Calculated properties

DFT (r2SCAN) gives HfTa3N4 in C2/m a DOS near E_F (about ±0.2 eV) of 0.275 states/eV per atom. DFT (r2SCAN) gives tetragonal Sn2LaCsO6 in P4/mmm (uniaxially strained by -0.5% along [001]) an energy difference ΔE with respect to the unstrained lattice of 0.402 meV atom⁻¹ and a tension-positive uniaxial stress of -1.384 GPa. PBEsol+SOC gives tetragonal TiHf4N4 in I4/m a DOS near E_F (about ±0.2 eV) of 0.468 states/eV per atom. DFT (r2SCAN) gives tetragonal Zr2Pr2O5S2 in I4/mmm an electron band mass of 3.43 mₑ. DFT (r2SCAN) gives Y3Ag2Al7 in R-3m an atomic volume of 19.3 Å³ per atom. PET-OMat-S (machine-learned potential) gives Mn2Fe3Pt3 in R-3m (remark: not the ground state) a lowest optical-branch frequency at the BZ center (negative for an imaginary mode) of 30.65 cm⁻¹. DD-r2SCANH gives NaAgZnSnS4 in I-4 (+3% biaxial strain in the (100) plane) a calculated electronic band gap of 2.33 eV. DFT (r2SCAN) predicts that rhombohedral Au2Zr2C in R-3m has a crystallographic density D_x of 11.18 g/cm³, a nearest-neighbor distance averaged over all atoms of 2.533 Å, a length of lattice vector a of 3.354 Å, a unit-cell parameter c of 26.91 Å and an average distance from the Zr site to its 3 nearest neighbors of 2.308 Å.